The (11-1) surface plane of copper mercury gallium sulfide (CuHg2GaS4) (space group Cm) was studied in r2SCAN, where its surface energy equals 0.25 J m⁻².

The (131) surface plane of WMo intermetallic (space group Cmmm) was studied in PBEsol, where its surface energy equals 3.51 J m⁻².

Within r2SCAN+rVV10, the (011) surface plane of Ni2GeSi (space group P2_1/m) (nonmagnetic calculation) is found to have a surface energy of 1.77 J m⁻².

The (10-2) surface plane of nickel vanadium oxide (Ni2V4O9) (space group Cc) was studied in r2SCAN+rVV10, where its surface energy equals 1.47 J m⁻².

Within r2SCAN+rVV10, the (111) surface of MgAu7 (space group Fm-3m) is found to have a surface energy of 1.17 J m⁻².

The (001) surface plane of beta-copper pyrovanadate (space group C2/c) was studied in r2SCAN, where its surface energy equals 0.65 J m⁻².

Within r2SCAN, the (010) surface plane of Ca7Ge3O2 (space group Cmmm) is found to have a surface energy of 0.43 J m⁻².

The (111) surface plane of L21 Cu2TiAl was studied in r2SCAN, where its surface energy equals 2.08 J m⁻².

The (001) surface plane of alpha-zinc pyrovanadate was studied in r2SCAN, where its surface energy equals 0.68 J m⁻².

Within r2SCAN, the (0001) surface plane of hafnium titanium boride (HfTiB4) (space group P6/mmm) is found to have a surface energy of 4.13 J m⁻².

The (101) surface plane of lanthanum nickel oxide (La9Ni5O19) (space group Pmma) was studied in r2SCAN, where its surface energy equals 1.22 J m⁻².

The (01-12) surface plane of zinc iron chromium oxide (Zn2Fe3CrO8) (space group R-3m) was studied in r2SCAN+U (remark: may be polar), where its surface energy equals 1.55 J m⁻².

The (110) surface of Pb3O4 (space group Pbam) was studied in r2SCAN, where its surface energy equals 0.22 J m⁻².

Within r2SCAN, the (12-1) surface of TlSc11Al12N24 (space group Pm) is found to have a surface energy of 1.76 J m⁻².

The (3-12) surface plane of magnesium mercury osmium sulfide (Mg8Hg3OsS12) (space group P1) was studied in r2SCAN (remark: may be polar), where its surface energy equals 0.50 J m⁻².

Within r2SCAN, the (20-21) surface of Ta2AlC MAX phase (space group P63/mmc) is found to have a surface energy of 2.41 J m⁻².

The (01-15) surface plane of ferroelectric lithium tantalate (space group R3c) was studied in r2SCAN+rVV10, where its surface energy equals 1.60 J m⁻².

Within r2SCAN, the (001) surface plane of barium rhodium phosphide (BaRh5P2) (space group Immm) is found to have a surface energy of 1.44 J m⁻².

Within r2SCAN, the (021) surface plane of beryllium molybdenum oxide (Be15MoO16) (space group Cm) is found to have a surface energy of 0.93 J m⁻².

The (111) surface plane of Ti6PtBi intermetallic (space group Pm-3) was studied in r2SCAN, where its surface energy equals 1.75 J m⁻².

The (10-11) surface of InTi4N3 (space group P63/mmc) was studied in r2SCAN, where its surface energy equals 1.88 J m⁻².

The (011) surface plane of copper tin telluride (Cu2SnTe3) (space group Imm2) was studied in r2SCAN, where its surface energy equals 0.36 J m⁻².

The (101) surface of Sc2Al3 (space group Fdd2) was studied in r2SCAN+rVV10, where its surface energy equals 1.56 J m⁻².

Within r2SCAN+rVV10, the (011) surface of InVO4 (space group Cmcm) is found to have a surface energy of 0.89 J m⁻².

Within r2SCAN+U, the (12-1) surface plane of Cu3Mo2O8(OH)2 (space group P-1) is found to have a surface energy of 0.35 J m⁻².

The (101) surface plane of Ca2GaPN4 (space group I-4) was studied in r2SCAN (remark: may be polar), where its surface energy equals 1.46 J m⁻².

The (011) surface plane of yttrium nickel aluminum germanide (Y2NiAlGe5) (space group Amm2) (nonmagnetic calculation) was studied in r2SCAN, where its surface energy equals 1.15 J m⁻².

Within r2SCAN, the (0001) surface plane of hafnium lead boride (Hf2PbB) (space group P6_3/mmc) is found to have a surface energy of 1.73 J m⁻².

The (0001) surface plane of CaNi intermetallic (space group R-3m) was studied in r2SCAN, where its surface energy equals 0.37 J m⁻².

The (001) surface plane of perovskite lanthanum indate was studied in r2SCAN+rVV10, where its surface energy equals 1.44 J m⁻².

Within r2SCAN+rVV10, the (101) surface of HgCdS2 (space group I-42d) is found to have a surface energy of 0.55 J m⁻².

Within r2SCAN, the (221) surface plane of thorium iron boride (Th2Fe3B6) (space group Cmmm) (nonmagnetic calculation) is found to have a surface energy of 2.03 J m⁻².